Er2Cu2O5 [Pna21], (001) surface, ending in half a plane of O over Cu, from the bulk band edges by r2SCAN meta-GGA (remark: 4f levels left out) → ionization energy 5.8 eV
C8H12MgN2O8 [P21/c], (010) slab, O (out of CO) termination above O, half a plane of H, C (out of CO), 2 C, 2 H, CH3ON, MgO2, CH3ON, 2 H, 2 C, CO, O, 2 H, O, CO and 2 C, from the bulk band edges by HSE06 hybrid DFT → ionization energy 9.0 eV
Ba12FeSi3S20 [Pm], (010) surface, ending in 2 Ba over 2 S, from the bulk band edges by r2SCAN+rVV10 → ionization energy 3.3 eV
Mg4CuO5 [C2/m], (60-1) slab, Mg4CuO5 termination above Mg4CuO5, from the bulk band edges by HSE06 hybrid DFT → ionization energy 5.4 eV
C12H8Hg2I4N6 [P-1], (111) slab, I (out of C2N2I) termination above I, from the bulk band edges by r2SCAN+rVV10 → ionization energy 6.8 eV
Na2CuV2O4F6·2H2O [P21/c], (21-1) surface, ending in O2F2 over OFH, from the bulk band edges by HSE06 hybrid DFT → ionization energy 8.3 eV
CuCaBaO3 [C2/m], (11-1) slab, Ca termination above 2 O, from the bulk band edges by HSE06 hybrid DFT → ionization energy 4.1 eV
BaZnBO3F [P-6], (11-22) slab, O termination above BaZnBF, from the bulk band edges by HSE06 hybrid DFT → ionization energy 7.0 eV
delafossite AgLuO2, (01-15) slab, half a plane of Ag termination above O, from the bulk band edges by r2SCAN meta-GGA → ionization energy 5.0 eV
IrAl2In2Ba5O13Cl [P63/mmc], (11-20) slab, 4 O termination above Ba5In2Al2IrO5Cl, from the bulk band edges by r2SCAN meta-GGA → ionization energy 5.4 eV
CuMgAs [P4/nmm], (100) slab, CuMgAs termination above CuMgAs, from the bulk band edges by r2SCAN meta-GGA → ionization energy 4.0 eV
trisodium arsenide (Na3As) [P63/mmc], (10-10) slab, half a plane of Na termination above Na2As, from the bulk band edges by HSE06 hybrid DFT → ionization energy 3.0 eV
CdZnS2 [I-42d], (102) surface, ending in S over Cd2Zn2S2, from the bulk band edges by r2SCAN meta-GGA → ionization energy 6.3 eV
SnB4O7 [Pmn21], (100) surface, ending in B over 2 O, from the bulk band edges by HSE06 hybrid DFT → ionization energy 7.4 eV
MgMoN2 [P63/mmc], (10-11) surface, ending in Mg over Mo, from the bulk band edges by HSE06 hybrid DFT → ionization energy 3.3 eV
lanthanum orthotantalate (LaTaO4) [C2/c], (110) slab, LaO termination above O, from the bulk band edges by HSE06 hybrid DFT → ionization energy 5.8 eV